Computed values

With HSE06, we obtain for HfMo3Zr2C2N4 (Amm2) (remark: doubtful: the cell and its end members may not have kept one structure) an excess enthalpy over a mechanical mixture of I4/mmm Hf2ZrCN2 and I4/mmm Mo2ZrCN2 of -6.386 meV atom⁻¹.